DFT results

Ag3LiTe2 (P2_1) by r2SCAN+rVV10 → incompressibility 51 GPa
CuLaGeSe4 (I-4) by r2SCAN+rVV10 → net magnetization 0.00 μ_B/atom
SrPdB2O5 (C2) by r2SCAN → ρ 4.32 g cm⁻³, energy relative to competing phases 120 meV atom⁻¹, atomisation energy per atom 5.89 eV per atom
Hf2CdSrO6 (Pmn2_1) by r2SCAN → ρ 8.30 g cm⁻³, energy relative to competing phases 29 meV atom⁻¹, atomisation energy per atom 6.45 eV per atom
FeNa2O3 (Cmc2_1) by r2SCAN → cell volume per atom 13.9 Å3/atom
Co2MnGe (Fm-3m), transition: Curie by PBE linear response → θ_CW (linear response) 925 K, width of the magnon spectrum calculated by linear response 679 meV, spin-wave stiffness D from linear response 654 meV Å²; vs experimental value: Co2MnGe (Fm-3m): spin-wave stiffness 380 meV Å² (film, 298 K, Brillouin light scattering)
TiLi2GeO5 (Aem2) by r2SCAN → E_f -2.53 eV per atom
YCaLiF6 (P-3) by r2SCAN → ρ 4.04 g cm⁻³, energy relative to competing phases 21 meV atom⁻¹, atomisation energy per atom 5.55 eV per atom